DFT results

ordered AlP0.25As0.75 [I-42m] by LDA => electron effective mass m* 0.30 m_0